MgNb3O8 (space group Cm, no. 8) was studied in optB86b-vdW, where its density of states within about 0.4 eV of the Fermi level equals 0.242 states/eV per atom.
YAu2Al2 (space group I4/mmm, no. 139) was studied in HSE06, where its density of states within about 0.4 eV of the Fermi level equals 0.410 states/eV per atom.
The point defect Zn_Ga in Sr3Ga2As4 (space group C2/m, no. 12) (substitution level 1/6) was studied in HSE06, where its density of states within about 0.4 eV of the Fermi level equals 0.176 states/eV per atom.
The neutral point defect Al_Pd in BaSrPdAl (space group R3m, no. 160) (calculated in a cell of 28 atoms) was studied in PBEsol, where its density of states within about 0.4 eV of the Fermi level equals 0.902 states/eV per atom.